MgNbFeIr (space group F-43m); r²SCAN; volume 15 Å³/atom
Zr2MnRh (space group Fm-3m); r²SCAN; volume 18 Å³/atom